DFT results

GaF3(01-12) with an extra GaF3 formula unit, reaction Ga* + 3 F* + NH3(g) → GaF3(NH3)(g) at the added Ga atom (originally bonded to 6 F), 2.01 nm² supercell; rev-vdW-DF2//r2SCAN+rVV10 (remark: not checked against measurements); overall reaction energy, normalized per atom removed: 0.61 eV
one Se atom on free-standing graphene with a divacancy whose 4 rim atoms each carry one H; r2SCAN+rVV10 (remark: not checked against measurements); further energy gain over its best ordinary site (at a site where it displaces an atom of the sheet, at coarser settings): 0.23 eV
(101) surface of α-cristobalite SiO2 with 4.9 Q³ silanols per nm², reaction O-SiH2(NEt2)* + H2 → O-SiH3* + HNEt2 (co-reactant's ligand exchange; following O-H* + SiH2(NEt2)2 → O-SiH2(NEt2)* + HNEt2; the grafted Si is bonded to one O of the surface), cell area 1.63 nm²; RPBE//r2SCAN+rVV10 (remark: not checked against measurements); reactant adsorption energy (negative if bound): 0.11 eV; final-state energy with the by-product desorbed, referenced to the isolated reactants: 0.16 eV; relative energy of the adsorbed product state before desorption (separated reactants = 0): 0.55 eV; energy of desorption of the volatile reaction product: -0.39 eV
an O vacancy near the interface of amorphous SiO2 on β-Ga2O3(-201), 1.0 Å into the β-Ga2O3 from interface 1; TASK (remark: one site in one model; the same calculation in HSE06 missed its lab check); (+2/0) charge transition level above the VBM of β-Ga2O3: 1.63 eV